DFT results

A neutral W vacancy in TaWS4 in P-6m2 (24-atom cell, from the pure elements) was studied in r2SCAN+D3(BJ), where its formation energy equals 6.4 eV.